According to transition-state theory on r2SCAN+rVV10, bis(ethylcyclopentadienyl)ruthenium adsorbed on a full inhibitor layer of aniline (bound by aniline → C6H6N* + H*; 1.7 per nm²) on pristine amorphous HfO2 (10 Pa gas pressure, 1.19 nm² cell) (remark: not checked against measurements; crowded by its periodic images; one patch of a glass that a learned potential made; with estimated vibrations) has a log10 of the fractional coverage of physisorbed or chemisorbed intact molecules in equilibrium with the gas at 250 °C, not counting reactions of -5.3.